DFT results

compound; space group; case; theory; volume [Å³/atom]
Mo2ZrSiC4; No. 156; (10-10) in-plane biaxial strain of +1%; DFT-r2SCAN; 13.0